DFT results

Compound & System & Functional & Remark & Result \\
\hline
amorphous Si$_2$N$_2$O slab with 1.7 NH$_2$/nm², 3.4 OH/nm² and 3.4 NH/nm² on its surface & Cl atom (bonded to Zr; one of 4 alike) of intact adsorbed ZrCl4, surface concentration Γ = 0.85 nm⁻² & HSE06 ΔSCF on r2SCAN+rVV10 geometries & its lab check passed, but had no case like this; one small patch, and a learned potential made the glass; the surface is metastable, as it has a lower form & Cl 2p3/2 core ionization energy (relative to the vacuum level of the surface with no adsorbate, calibrated using one experimental peak) 203.64 eV \\
amorphous HfO2 on monolayer MoS2 & added Cl atom (bonded to 3 Mo at 2.45 to 2.46 Å; 1.5 Å into the monolayer MoS2 from the interface) at Cl on S's site with added H (charge +2; 0.6 Å into the monolayer MoS2 from the interface) in a stack & HSE06 ΔSCF on HSE06+D3(BJ) geometries & atoms' shifts narrowly missed their lab check; one small model of the interface & Cl 2p3/2 binding energy referenced to the valence band maximum of monolayer MoS$_2$, single-line calibrated 199.35 eV \\